Calculated properties

Formula	Space group	Theory	Mean nearest-neighbour (NN) separation for rubidium [angstrom]	Mean nearest-neighbour (NN) separation for potassium [angstrom]
K3RbF2Cl2	Pm, monoclinic	DFT-PBE	3.005	2.597